* amorphous indium gallium zinc oxide with an atomic ratio of In:Ga:Zn = 3:1:1, In atom (neighbours O at 2.05, 2.21 and 2.24 Å; H at 1.85 Å; nearest metal Ga at 3.03 Å; 1.69 Å from the defect) at an O vacancy with one H 2.2 Å away (charge 0; as H on metal; the missing O was bonded to 2 In and 1 Ga; the metals nearest to the vacant site are In at 1.7 Å, Ga at 1.9 Å, In at 2.9 Å, Zn at 3.2 Å and In at 3.4 Å): LAK on r²SCAN geometries (remark: not checked against measurements; a learned potential made the glass; it may ionize in a larger cell; the isotropic part lacks core polarization; this form is never the stable one in HSE06) isotropic hyperfine interaction with the indium-115 nucleus 1128 MHz, principal value of A(¹¹⁵In) with the smallest magnitude 1067 MHz, middle eigenvalue of the In-115 hyperfine matrix (ordered by magnitude) 1080 MHz, ¹¹⁵In hyperfine interaction along the principal axis of strongest coupling 1237 MHz